With HSE06@PBE, we obtain for a sheet of Ga2TeSe in P3m1 (1 layer) (remark: doubtful) an ionization energy of 5.8 eV.

Calculations on neutral antisite Hf on the Zr sublattice (Hf_Zr) in a sheet of ordered Hf0.5Zr0.5S2 (calculated in a cell of 36 atoms) with PBEsol yield an ionization energy of 6.3 eV.

Calculations on the (11-20) surface of MgZn4S4Se in R3m (7.8 Å film) with PBEsol+D3 yield an ionization energy of 6.1 eV.

With PBEsol, we obtain for an InGaAlAs3(100) slab in Imm2, No. 44 (8.2 Å thick layer) an ionization energy of 5.0 eV.

With PBE+D2, we obtain for the (11-20) surface of Al2PAs in P3m1 (9.9 Å film) an ionization energy of 5.6 eV.

With PBEsol, we obtain for a cubic BaF2(111) slab (7.2 Å thick layer) an ionization energy of 7.2 eV.

With PBE, we obtain for the (010) surface of TaNbO5 in P21/m (3.9 Å film) an ionization energy of 6.8 eV.

Calculations on a (100) thin film of YPO4 (roughly 10 Å in thickness, outermost O sites occupied by Se) with r²SCAN yield an ionization energy of 4.8 eV.

With rSCAN, we obtain for an Al2GaP2As(010) slab in Imm2, No. 44 (17.6 Å thick layer) an ionization energy of 5.6 eV.

With PBE, we obtain for an ordered Hg0.8Zn0.2Se(11-20) slab in R3m, No. 160 (6.5 Å thick layer) an ionization energy of 5.4 eV.

Calculations on the (10-10) surface of SnGe in P63mc (11.2 Å film, hydrogen-capped) with LDA yield an ionization energy of 4.5 eV.

With HSE06@PBE, we obtain for an YNbO4(001) slab in P2/c, No. 13 (5.3 Å thick layer) an ionization energy of 8.5 eV.

Calculations on a 2D sheet of HfSnS4 in C2/m, No. 12 (1-layer slab) with rev-vdW-DF2 yield an ionization energy of 6.7 eV.

Calculations on a 2D sheet of SnBiSbTe4 in R3m, No. 160 (1-layer slab) with optB88-vdW (remark: doubtful) yield an ionization energy of 5.1 eV.

With r2SCAN+D3(BJ), we obtain for a (110) thin film of GaN (slab thickness of about 10 Å) an ionization energy of 5.9 eV.

Calculations on a HfSi4C5(100) slab in I-4, No. 82 (14.1 Å thick layer) with r2SCANh (remark: doubtful: the step to a band edge, which was taken from another method's bands, may not hold here) yield an ionization energy of 5.4 eV.